DFT results

Compound & Symmetry & Method & Remark & ΔH$_{mix}$ relative to BaAgAl$_2$ (R$\bar{3}$m) and BaMgAl$_2$ (R$\bar{3}$m) [meV/atom] \\
\hline
monoclinic Ba$_2$MgAgAl$_4$ & C2/m, no. 12 & AM05 & doubtful: it includes the strain energy of another functional's geometry & 3.922 \\